{"formula": "ordered In₀.₇₅Ga₀.₂₅Bi", "sg": "P-4m2, No. 115", "xc": "HSE06", "formation energy from the elements [eV atom⁻¹]": -0.05}
{"formula": "ordered Mg₀.₅Zn₀.₅Zr", "sg": "P4mm, No. 99", "xc": "r2SCAN", "mean atomic volume [Å^3/atom]": 20.5}
{"formula": "Ge₂Si", "sg": "P-3m1, No. 164", "case": "under biaxial strain of +0.75% in the (0001) plane", "xc": "PET-MAD-S 1.6 (machine-learned potential)", "mean atomic volume [Å^3/atom]": 22.1}
{"formula": "CaAlNi₄", "sg": "F-43m, No. 216", "xc": "r2SCAN", "density of electronic states g(E) within roughly 0.2 eV on either side of the Fermi level [states/eV per atom]": 0.685}
{"formula": "BaLaZnNbO6", "sg": "P1", "xc": "r2SCAN", "mean atomic volume [Å^3/atom]": 13.3}
{"formula": "Ti₂HfSn", "sg": "Cmcm, No. 63", "xc": "HSE06", "formation energy from the elements [eV atom⁻¹]": -0.34}
{"formula": "Ca2AlGeP", "sg": "P21/m", "xc": "PBEsol+D3(BJ)", "remark": "doubtful: it includes the strain energy of another functional's geometry", "formation energy from the elements [eV atom⁻¹]": -0.79}
{"formula": "CsCl-type iron monosilicide", "case": "under biaxial strain of -1% in the (110) plane", "xc": "HSE06", "E(ε) − E(0) [meV atom⁻¹]": 3.151, "average in-plane stress (tensile positive) [GPa]": -5.259}
{"formula": "C11b Cr₂Al", "sg": "I4/mmm, No. 139", "case": "uniaxial strain ε = -1% along [100]", "xc": "PET-OMat-S (machine-learned potential)", "mean atomic volume [Å^3/atom]": 12.6}
{"formula": "LaPdGaSn", "sg": "R3m, No. 160", "xc": "PBEsol", "density of electronic states g(E) within roughly 0.2 eV on either side of the Fermi level [states/eV per atom]": 0.488, "mean Fermi velocity ⟨v_F⟩ [10⁵ m/s]": 5.086, "arithmetic mean of the Voigt and Reuss shear moduli [GPa]": 35.63, "Hill Young's modulus E_H [GPa]": 93.62, "second-order elastic constant C11 [GPa]": 160.0, "second-order elastic constant C12 [GPa]": 70.73}
{"formula": "CsRb₂MnO₄", "sg": "I-4, No. 82", "xc": "HISS", "remark": "without LO-TO splitting", "highest-frequency Γ mode without LO–TO splitting [cm⁻¹]": 850}
{"formula": "YHfAs", "sg": "P4/nmm", "xc": "PBEsol", "formation energy from the elements [eV atom⁻¹]": -0.99}